Crystal, Space group, Case, Theory, Remark, Defect formation energy [eV]
orthorhombic TiTaC, Imma, "neutral Ta interstitial, 24-atom cell, from the pure elements", PET-OMAD-S (machine-learned potential), -, 7.73
rhombohedral ordered Ga0.5Al1.5O3, R3, "neutral O vacancy defect (site 2 of 2), 40-atom cell, from the pure elements", PBE+D3, doubtful: it includes the strain energy of another functional's geometry, 6.62
C54 RuAl2, -, "neutral Al vacancy defect, 24-atom cell, Al-rich", DFT-PBEsol, -, 3.42
In3Ga2As3Sb2, Cm, "neutral In-on-Sb antisite (next to 3 Ga and 1 In), 30-atom cell, from the pure elements", SevenNet-l3i5 (machine-learned potential), -, 0.78